Calculations on Co₂Si(001)/PbBrF(001) with r2SCAN+rVV10 yield a shortest distance across of 2.39 Å and an interface dipole of -0.30 eV.
Calculations on monolayer PtTe2 on NbS2 with r2SCAN+rVV10 with HSE06 band edges (remark: this method failed a lab check: a barrier's change between two contacts, against spectra) yield an electron barrier of 0.999 eV and a hole barrier of -0.348 eV.
Calculations on crystalline TiWN2 on amorphous HfO2 with 7 O/nm² between them with r2SCAN meta-GGA (remark: a learned potential made the glass; this method failed its lab check) yield an effective work function of 5.233 eV.
With r2SCAN meta-GGA, we obtain for the crystalline Hf₃MoN₄/amorphous Al₂O₃ interface, with 7 O/nm² at the interface (remark: a learned potential made the glass) a work function of the parted electrode of 5.338 eV.
Calculations on S in place of N at the interface of HfN(111) on GaN(0001) (2.85×10¹⁴ per cm²) with HSE06 hybrid DFT (remark: the reference site may not be converged; a lone dopant may differ; an idealized interface; the same calculation in r2SCAN failed its lab check on Si and Ge) yield a segregation energy (from the interior of GaN) of -1.09 eV, a segregation energy (from the interior of HfN) of -1.15 eV and a partition energy (inside HfN less inside GaN) of 0.06 eV.
With r2SCAN+rVV10, we obtain for TiN(100)/RbLuSe₂(101̄4) a shortest distance across of 2.35 Å and an interface dipole of 0.00 eV.
With r2SCAN+rVV10 with HSE06 band edges, we obtain for InSe(0001) (P6̄m2) on a La₂O₂S(0001) substrate a valence offset (film less substrate) of -0.18 eV and a conduction offset (film less substrate) of -3.16 eV.
With r2SCAN+rVV10 with HSE06 band edges, we obtain for the Rh(111)–K-ended KMgF₃(001) interface an electron barrier of 5.53 eV.
With r2SCAN+rVV10, we obtain for YSi(010)/Cu₂GeTe₃(010) a work of separation of 1.39 J/m², a shortest distance across of 2.24 Å and a contact potential of -2.15 eV.
With r2SCAN+rVV10, we obtain for Pt(110)/cubic ZnS(110) a shortest distance across of 2.28 Å and an interface dipole of 0.90 eV.
With r2SCAN+rVV10 with HSE06 band edges, we obtain for Si(111) on a HfSe₂(0001) substrate a valence offset (film less substrate) of -0.06 eV and a conduction offset (film less substrate) of 0.06 eV.
Calculations on the interface of Hg₀.₅Mg₀.₅Se with Hg₀.₂₅Zn₀.₇₅Te (substrate: ZnTe(001)) with HSE06+SOC yield an electron barrier from the first layer into the second of 0.905 eV, a hole barrier from the first layer into the second of -1.000 eV, a computed first layer's gap of 1.374 eV and a computed second layer's gap of 1.279 eV.